Computed values

SG4 predicts that CoHf3Sb2Zr3 in P-62m, #189 has a density of states within about 0.2 eV of the Fermi level of 0.754 states/eV per atom, a shear modulus (Hill average) of 79.03 GPa, a Young's modulus (Hill average) of 197.6 GPa, an elastic constant C11 of 233.6 GPa, an elastic constant C12 of 91.81 GPa and an elastic constant C13 of 83.13 GPa.
DFT-LDA gives As2Ga4NP in R3m, #160 a density of states within about 0.2 eV of the Fermi level of 0.066 states/eV per atom.
r2SCAN+SOC predicts that SrAuBi in I41md has a density of states within about 0.2 eV of the Fermi level of 0.342 states/eV per atom.
HSE gives Ca2Ni4AgBi3 in P-4m2 a density of states within about 0.2 eV of the Fermi level of 0.411 states/eV per atom.
LAK gives RhRu in Pmma, #51 a density of states within about 0.2 eV of the Fermi level of 1.104 states/eV per atom and a mean Fermi velocity of 4.132 10⁵ m/s.
r²SCAN gives Ti3Ru in Pm-3n a density of states within about 0.2 eV of the Fermi level of 1.346 states/eV per atom.
MS-PBEl gives SrZnSn2 in Cmcm (on the lattice of SrAuSn2) a density of states within about 0.2 eV of the Fermi level of 0.357 states/eV per atom.
rSCAN gives Mn3RhTi4 in P4/mmm, #123 a density of states within about 0.2 eV of the Fermi level of 0.794 states/eV per atom.